When Mg$_3$ZnAg$_2$F$_{10}$ (space group No. 8) is calculated with PET-MAD-S 1.6 (machine-learned potential), the formation energy is -2.92 eV/atom.
We ran SCAN on Ba$_2$SiTe$_4$ (space group No. 40) (remark: doubtful: it includes the strain energy of another functional's geometry) and found that its formation energy is -1.21 eV/atom.
When β-lead dioxide (space group No. 136) is calculated with optB88-vdW, the formation energy is -0.91 eV/atom. Experiment gives it a formation enthalpy of -277 kJ/mol (rutile, 298 K).
When Cd2SnSiAs4 (space group I-4) is calculated with PBEsol, the formation energy is -0.09 eV/atom.
We ran HSE06 on WMo2Ga (space group P42/mmc) and found that its formation energy is -0.10 eV/atom.
We ran HSE06 on KMgSbBr$_2$Cl$_4$ (space group No. 5) and found that its formation energy is -1.47 eV/atom.
When NbCoSi (space group No. 189) is calculated with RPA@PBEsol (remark: doubtful: it includes the strain energy of another functional's geometry), the formation energy is -0.59 eV/atom.
We ran PBEsol on FeBi2SnO6 (space group P21/c) and found that its formation energy is -1.29 eV/atom.
We ran r²SCAN on In$_6$GaAs$_3$Sb$_4$ (space group No. 8) and found that its formation energy is -0.28 eV/atom.
We ran r²SCAN on indium(III) sulfide (In$_2$S$_3$) (space group No. 9) and found that its formation energy is -0.74 eV/atom. Experiment gives In2S3 (I41/amd) a formation enthalpy of -355.6 kJ/mol (298 K).
We ran r2SCAN+rVV10 on MgLa$_2$Y (space group No. 119) (remark: doubtful: it includes the strain energy of another functional's geometry) and found that its formation energy is 0.01 eV/atom.
When CaLa$_2$Te$_3$ (space group No. 164) is calculated with r2SCAN+SOC, the formation energy is -1.85 eV/atom.
When pyrochlore lutetium titanate is calculated with OFR2 (remark: doubtful: it includes the strain energy of another functional's geometry), the formation energy is -3.44 eV/atom.
When In3GaAs4 (space group Amm2) is calculated with r²SCAN, the formation energy is -0.32 eV/atom.
We ran r²SCAN on AgCuZnGeTe$_4$ (space group No. 82) and found that its formation energy is -0.21 eV/atom.
We ran SCAN on Ag$_3$PSe$_4$ (space group No. 31) (remark: doubtful: it includes the strain energy of another functional's geometry) and found that its formation energy is -0.12 eV/atom.